Computed values

PBEsol+DMFT predicts that Mg3HfTi2Ir3Al3 (Imm2) has a largest lasting moment of a d shell in the paramagnet of 0.000 μB and a largest instantaneous moment of a d shell of 1.635 μB.

PBEsol+DMFT gives LaMn2Ge2 (Fmmm) a largest lasting moment of a d shell in the paramagnet of 3.450 μB and a largest instantaneous moment of a d shell of 3.623 μB.

PBEsol+DMFT predicts that CoBi2O6 (P-31m) (+1.6% uniaxial strain along [0001]) has a largest lasting moment of a d shell in the paramagnet of 2.829 μB and a largest instantaneous moment of a d shell of 2.869 μB.

PBEsol+DMFT predicts that RuCo2Ni2 (R-3m) (+0.8% biaxial strain in the (0001) plane) has a largest lasting moment of a d shell in the paramagnet of 1.013 μB, a largest instantaneous moment of a d shell of 1.704 μB and a mass enhancement of the quasiparticles of 2.390.

PBEsol+DMFT predicts that Ti3IrGa5 (P-62m) has a largest lasting moment of a d shell in the paramagnet of 0.196 μB, a largest instantaneous moment of a d shell of 1.629 μB and a mass enhancement of the quasiparticles of 1.199.

PBEsol+DMFT predicts that Cr3WSb8 (P422) has a largest lasting moment of a d shell in the paramagnet of 4.010 μB and a largest instantaneous moment of a d shell of 4.152 μB.

PBEsol+DMFT predicts that CaNbO3 (R3c) has a largest lasting moment of a d shell in the paramagnet of 0.232 μB, a largest instantaneous moment of a d shell of 1.498 μB and a mass enhancement of the quasiparticles of 1.290.

PBEsol+DMFT gives NbPtAl2 (Cmmm) a largest lasting moment of a d shell in the paramagnet of 0.124 μB, a largest instantaneous moment of a d shell of 1.711 μB and a mass enhancement of the quasiparticles of 1.083.